Calculated properties

PBEsol on HSE06 geometries run on monoclinic ZrO2 (space group P21/c), N on O's site next to N on O's site, charge -1, spin 1/2, on the O site with 4 Zr at a mean 2.21 Å and the O site with 4 Zr at a mean 2.21 Å, about Ci symmetry, nucleus: Zr with 5 O at 2.07 to 2.30 Å and 2 N at 2.12 to 2.26 Å, 2.12 Å from the atom with the most spin, mean of 2 alike (remark: this charge is never the stable one; the isotropic part lacks core polarization) finished: axial hyperfine parameter b of ⁹¹Zr (defined by A∥ = a + 2b) = -3.30 MHz